r²SCAN gives an O atom (bonded to 2 In and 2 Zn; 2.88 Å from the defect) at an O vacancy holding two H (charge +2; as one H on metal and a hydroxyl; the missing O was bonded to 3 In and 1 Ga; nearest metals Ga at 1.8 Å, In at 2.3 Å, In at 2.5 Å, In at 2.5 Å and Ga at 3.6 Å) in amorphous In-Ga-Zn-O (In:Ga:Zn = 2:1:2) (remark: such values missed their lab check; a learned potential made the glass) a quadrupole coupling C_Q of ¹⁷O of -1.85 MHz and a field-gradient asymmetry η of 0.81. harmonic transition-state theory on RPBE//rev-vdW-DF2 predicts that the reaction Si2H6* → 2 SiH3* on Si-terminated NiSi2(111) precovered with 3.3 acac per nm² (1.54 nm² cell, acac: acetylacetonate) has a log10 of the forward rate constant in s⁻¹ (200 °C) of -15.5, a log10 of the forward rate constant in s⁻¹ (300 °C) of -11.0, a log10 of the forward rate constant in s⁻¹ (400 °C) of -7.9, a log10 of the backward rate constant in s⁻¹ (300 °C, per site at unit coverages) of -6.6 and a log10 of the reaction probability per collision from the gas (300 °C, if the layer doesn't block it) of -25.9. transition-state theory on r²SCAN+rVV10 predicts that tricarbonyl(trimethylenemethane)ruthenium adsorbed on a full inhibitor layer of acetic acid (bound by AcOH + OH* → C2H3O2* + H2O; 3.9 per nm²) on a-Ta$_2$O$_5$ slab with 4.7 surface OH per nm² (in-plane cell area 1.27 nm², pressure of the gas 10 Pa) (remark: not checked against measurements; one patch of a glass that a learned potential made; the slab has a lower form; with estimated vibrations) has a log10 of the equilibrium fractional coverage by the intact molecule, ignoring reactions (250 °C) of -6.0. r²SCAN+rVV10//rev-vdW-DF2 gives the reaction Zn(N(CH3)2)(C2H5)* → Zn(N(CH3)2)* + C2H5* on Mo(110) (remark: this method puts whole depositions too far uphill) a reaction energy (each species adsorbed separately) of -0.78 eV. ωB97M-V//ωB97X-D3(BJ) predicts that gaseous ZrCp2⁻ (quartet, anion of: bis(cyclopentadienyl)zirconium) has an electronic energy of the doublet relative to the quartet of 0.31 eV. r²SCAN with semicore states predicts that a Ga atom (bonded to 5 O at 1.88 to 2.07 Å) in amorphous indium gallium oxide with an atomic In:Ga ratio of 1:2 (quenched structure 1, no defects) (remark: such values missed their lab check; a learned potential made the glass) has a quadrupole coupling C_Q of ⁷¹Ga of 25.9 MHz. HSE06-D3(BJ) on r²SCAN+rVV10 geometries predicts that a 3-layer stack of MoSi2N4 in AbBcBbA BcCaCcB CbBaBbC stacking (bottom-up stacking notation, uppercase anions) (remark: not checked against measurements) has an electrostatic potential step (vacuum above minus below) of 126.6 mV and an out-of-plane 2D polarization (positive upward) of 1.121 pC/m. r²SCAN gives B on N's site in BN [F-43m] (in its lowest form at each charge) (remark: the spin is unsure; not checked against measurements) a lowest principal value of the elastic dipole (positive if it expands the crystal) (charge 0) of 8.2 eV, a middle principal value of the elastic dipole (positive if it expands the crystal) (charge 0) of 9.2 eV and a highest principal value of the elastic dipole (positive if it expands the crystal) (charge 0) of 16.0 eV. DD-PBE0 on HSE06 geometries gives the As$_\text{Si}$–C$_\text{i}$ center in 4H-silicon carbide [P6$_3$mc] (4H polytype, charge 0, spin 1/2, on the hexagonal site of Si, about Cs symmetry, nucleus: C with 1 C at 1.40 Å and 3 Si at 1.83 to 1.88 Å, 1.4 Å from the atom with the most spin) an isotropic ¹³C hyperfine coupling a of -4.79 MHz, an axial ¹³C hyperfine coupling b (A∥ = a + 2b) of 12.9 MHz and a net spin on the atom (in its Voronoi cell) of 0.131 electrons. optB88-vdW//r²SCAN+rVV10 predicts that the reaction [C2H3O2]* + Ti(NMe2)4 → NMe2* + [C2H3O2]Ti(NMe2)3 (Ti(NMe2)4 = tetrakis(dimethylamido)titanium) at a full inhibitor layer of acetic acid (bound by AcOH + NH2* → C2H3O2* + NH3; 4.3 per nm²), less one molecule per cell, on NH$_2$/NH-terminated amorphous Si$_3$N$_4$ (4.3 NH$_2$/nm², 4.3 NH/nm²) (1.16 nm² periodic slab model) (remark: not checked against measurements; its edge-sharing tetrahedra may be unusually reactive; one patch of a glass that a learned potential made; the slab has a lower form) has a transition-state energy (relative to the separated reactants) of 1.74 eV, an activation barrier (from the adsorbed state) of 2.82 eV, a reaction energy (from the separated reactants to the adsorbed products) of -1.37 eV and a reaction energy (from the separated reactants to the separated products) of -0.71 eV. RPBE on rescaled rev-vdW-DF2 geometries gives Al/Ni-terminated NiAl(110) with one outermost Al atom replaced by Pt (remark: the same calculation in rev-vdW-DF2 missed its lab check on pure metals) a substitution energy (Pt taken from solid Pt, Al returned to solid Al) of 0.58 eV and a segregation energy (from the like site 4.2 Å deep, negative if this site is favored) of 0.01 eV. HSE predicts that the B$_\text{Si}$ defect in hafnon (hafnium silicate) (charge 0, spin 1/2, about Cs symmetry, nucleus: O with 1 B at 1.45 Å and 2 Hf at 2.14 to 2.22 Å, 2.5 Å from the atom with the most spin, mean of 2 alike) has a net p spin on the atom (in its PAW sphere) of 0.039 electrons. r²SCAN predicts that interstitial H in amorphous In-Ga-Zn-O with an In:Ga:Zn atomic ratio of 2:1:3 (charge -1, hydroxyl O bonded to Zn at 2.05 and 2.06 Å and In at 2.21 Å, next O at 1.61 Å from H) (remark: a learned potential made the glass; this method's wavenumbers just missed their lab check) has a harmonic O-H stretch wavenumber of 3195 cm-1, a O-H bond length of 0.985 Å and a Bader charge of H of 0.60 e. r²SCAN+rVV10 predicts that trimethyl(pyrrolidino)silane adsorbed on TiN(111), with a full layer of NH in the places of the next N (associative (non-dissociative) adsorption at 1.08 nm⁻²) (remark: an idealized termination) has a shortest hydrogen bond (N-H···N, from the surface's H to the acceptor) of 2.40 Å. PBEsol on HSE06 geometries predicts that the Ru$_\text{Hf}$ defect in m-hafnium oxide (charge 0, spin 1, about C1 symmetry, nucleus: O with 1 Ru at 1.98 Å and 2 Hf at 2.12 to 2.17 Å, 1.98 Å from the atom with the most spin) has an isotropic ¹⁷O hyperfine coupling a of -1.07 MHz, an axial ¹⁷O hyperfine coupling b (A∥ = a + 2b) of -8.35 MHz, a quadrupole coupling eQVzz/h of ¹⁷O of -4.30 MHz and a net spin on the atom (in its Voronoi cell) of 0.123 electrons. rev-vdW-DF2 predicts that the decomposition of adsorbed SiI$_3$N(C(CH$_3$)(NCH$_3$))(CH$_3$) to adsorbed N,N'-dimethylacetamidinate and adsorbed SiI$_3$ over Si-terminated CoSi$_2$(111) (Me-amd: N,N'-dimethylacetamidinate) (remark: this method missed its lab check; a lower, chelated state may have been missed; only an estimate, as no saddle converged) has an activation barrier from the adsorbed reactant of 0.55 eV. r²SCAN+rVV10 predicts that t-PbTiO$_3$(001) (space group P4mm) between VN(001) electrodes in short circuit (17 cation planes thick, ending in PbO, rock-salt VN strained to fit the film, abrupt single-domain model, planes counted from the interface that the polarization points away from) (remark: not checked against measurements; the electrode is strained by up to 5.3%) has an out-of-plane polar cation-anion offset in cation plane 13 of 0.47 Å, an out-of-plane polar cation-anion offset in cation plane 14 of 0.33 Å, an out-of-plane polar cation-anion offset in cation plane 15 of 0.45 Å, an out-of-plane polar cation-anion offset in cation plane 16 of 0.33 Å and an out-of-plane polar cation-anion offset in cation plane 17 of 0.34 Å. HSE06 (relaxed in HSE06) predicts that amorphous InGaZnO$_4$ with an O vacancy, quenched at a rate of 270 K/ps (sample-averaged, E$_F$ = CBM, ½O$_2$ reference) (remark: a learned potential made the glass; not checked against measurements) has a formation energy at the most stable site (charge +2) of 2.19 eV and a formation energy at the most stable site (charge 0) of 2.35 eV. r²SCAN predicts that P at the Σ13 (31-40)[0001] symmetric tilt grain boundary in hcp Ru (one solute atom per 0.83 nm²) (remark: only its sign was checked against measurements; the host has moments that may be an artifact) has a Rice-Wang change in the work of separation per solute atom (negative if embrittling) (solute at its most stable site on either fracture surface) of -1.05 eV and a change in the work of separation per area (solute at its most stable site on either fracture surface) of -0.20 J/m². r²SCAN+rVV10 gives polar o-phase (Pca21) Hf$_{0.25}$Zr$_{0.75}$O$_2$ containing uncompensated O vacancies at a site concentration of 3.12% (unstressed, one Zr$_{24}$Hf$_8$O$_{62}$ SQS, uniform polarization inversion, polar → tetragonal → reversed polar) a volume per cation site (at the transition state) of 33.67 Å³ and a computed band gap (at the transition state) of 1.3 eV. r²SCAN gives the 12 O atoms (those within 4 Å of the defect) at interstitial H (charge -1; as H on metal; nearest metals Zn at 1.8 Å, In at 1.9 Å, Zn at 2.5 Å, In at 2.7 Å and Ga at 3.3 Å) in amorphous In-Ga-Zn-O (In:Ga:Zn = 3:1:2) (remark: not checked against measurements; a learned potential made the glass; usually not the lowest form at this charge; includes a lasting rearrangement of the glass; without the cell's charged background, about 0.2 eV higher per unit of positive charge) a mean initial-state O 1s binding-energy shift (relative to the same atoms without the defect) of -0.05 eV. r²SCAN gives an O atom (bonded to 1 In and 3 Zn; 3.82 Å from the defect) at interstitial H (charge -1; as H on metal; nearest metals In at 1.8 Å, In at 2.0 Å, In at 2.9 Å, Zn at 3.0 Å and Zn at 3.0 Å) in amorphous In-Ga-Zn-O (In:Ga:Zn = 1:1:2) (remark: such values missed their lab check; a learned potential made the glass; usually not the lowest form at this charge; includes a lasting rearrangement of the glass) a quadrupole coupling C_Q of ¹⁷O of -4.01 MHz and a field-gradient asymmetry η of 0.89. LAK on r²SCAN geometries gives an O atom (bonded to 2 Ga and 1 Zn; 3.61 Å from the defect) at interstitial H (charge +1; as a hydroxyl; nearest metals Ga at 2.4 Å, Ga at 2.6 Å, Zn at 2.6 Å, Zn at 2.6 Å and Zn at 2.6 Å) in amorphous gallium zinc oxide with an atomic Ga:Zn ratio of 1:1 (remark: such values missed their lab check; a learned potential made the glass; includes a lasting rearrangement of the glass) a quadrupole coupling C_Q of ¹⁷O of 5.19 MHz. r²SCAN+rVV10//rev-vdW-DF2 gives SiCl* → Cl* + Si* on Ni-terminated δ-Ni$_2$Si(100) (b < a < c setting) (remark: the same calculation in rev-vdW-DF2 missed its lab check; the saddle is mainly another motion than the bond's breaking) an activation barrier from the adsorbed reactant of 0.32 eV. r²SCAN+rVV10 predicts that the reaction C4H4N* + H2O → pyrrole + OH* at a full inhibitor layer of pyrrole (bound by pyrrole → C4H4N* + ½ H2; 4.0 per nm²) on clean Cu(111) (1.48 nm² periodic slab model) (remark: this method missed its lab check on layers' densities and losses; includes a rearrangement of the surface) has an activation barrier (from the adsorbed state) of 0.29 eV. harmonic transition-state theory on optB88-vdW//rev-vdW-DF2 predicts that the dissociation of adsorbed Ta(NH$_2$)Br to adsorbed TaBr and NH$_2$ on N-terminated ε-TaN(10$\bar{1}$1) (remark: the same calculation in rev-vdW-DF2 missed its lab check on barriers) has a log10 of the forward rate constant in s⁻¹ (200 °C) of 5.9, a log10 of the forward rate constant in s⁻¹ (300 °C) of 7.2, a log10 of the forward rate constant in s⁻¹ (400 °C) of 8.0 and a log10 of the backward rate constant in s⁻¹ (300 °C, per site at unit coverages) of 6.4. a collision-limit estimate on ωB97M(2)//PBE0-D3(BJ) predicts that the gas-phase reaction ZnClBr → ZnCl + Br (remark: not checked against measurements) has a log10 of an upper bound on the high-pressure rate constant in s⁻¹ (200 °C) of -25.2, a log10 of an upper bound on the high-pressure rate constant in s⁻¹ (300 °C) of -17.9 and a log10 of an upper bound on the high-pressure rate constant in s⁻¹ (400 °C) of -12.8. ωB97M-V/SMD//B3LYP-D4 predicts that the second transition state in the aqueous cleavage of the In-O bond of In(OH)2(H2O)-OIn(OH)2(H2O) (a cluster model of In2O3) by HO2⁻ (keeping its O-O bond) (3 further explicit waters, etchant at 1 mol/L, a path on which the metal first binds the new group; at this point: 2 H transfers) has a In-O Wiberg bond order (bond to the leaving group) of 0.36, an intrinsic atomic orbital charge on the central In of 1.55 e and an intrinsic atomic orbital charge on the leaving O of -0.91 e. r²SCAN + T-matrix and Boltzmann transport predicts that the F$_\text{P}$ defect in zinc-blende aluminum phosphide (charge-neutral defect, F relaxed from the lattice site to an interstitial-like position next to a vacancy) (remark: this method missed its lab check) has a threshold defect concentration (lowering the lattice thermal conductivity at 300 K by 10%) of 4.7e+18 cm⁻³ and a threshold defect concentration (lowering the lattice thermal conductivity at 300 K by 50%) of 5.9e+19 cm⁻³. transition-state theory on r²SCAN+rVV10 predicts that the reaction O-H* + Zr(NMe2)4 → O-Zr(NMe2)3* + HNMe2 (Zr(NMe2)4 = tetrakis(dimethylamido)zirconium) on hydroxylated monoclinic ZrO2(-111), with 4.5 bridging OH per nm² (1.33 nm² cell, gas at 10 Pa) (remark: this method missed its lab check on sticking probabilities; a lower path may exist; includes a rearrangement of the surface) has a Arrhenius activation energy of the reaction from the adsorbed state (250 °C) of 0.42 eV, a log10 of the prefactor of the reaction from the adsorbed state in s⁻¹ (250 °C) of 13.4 and a log10 of the rate constant of the reaction from the adsorbed state in s⁻¹ (250 °C) of 9.3. r²SCAN predicts that HfO$_2$ in the tetragonal P42/nmc structure with Sc replacing 18.8% of the cations, charge-balanced by vacancies on 4.69% of the O sites (cell and ions relaxed to zero stress, single Hf$_{26}$Sc$_6$O$_{61}$ SQS cell) (remark: not checked against measurements; the tetragonal cell is distorted, and is tetragonal only on average; nearer to cubic than to tetragonal) has a mean optical permittivity of 4.65. r²SCAN+rVV10 predicts that the reaction Si-O + CH3OH → Si-OCH3 + H-O of one molecule with one Si-O bond in amorphous SiO2 (at one 1.62 Å bond picked as typical, with the attacked Si bonded to 4 O, and the leaving O to 2 Si at an angle of 142° to the bond, in the product) (remark: a learned potential made the glass) has a Bader charge of the attacked Si of 3.24 e, a Bader charge of the leaving O of -1.48 e, a Bader charge of the molecule's O of -1.41 e and a Bader charge of the transferred H of 0.66 e.